At the PBEsol level, LiBa3Mg (Cmcm) shows a modulus of rigidity of 8 GPa and an elastic modulus (E) of 19 GPa.
According to r2SCAN, CaPdAl (Pbcm) has a modulus of rigidity of 31 GPa and an elastic modulus (E) of 81 GPa.